formula & space group & system & method & net moment [μB/atom] \\
\hline
tetragonal GaAl$_3$Rh$_8$Fe$_2$Ag$_2$ & I4/mmm & - & MS1 & 0.6 \\
PtIr$_2$Fe & - & slab cut parallel to the (100) plane, about 8 Å thick & HSE06 & 1.1 \\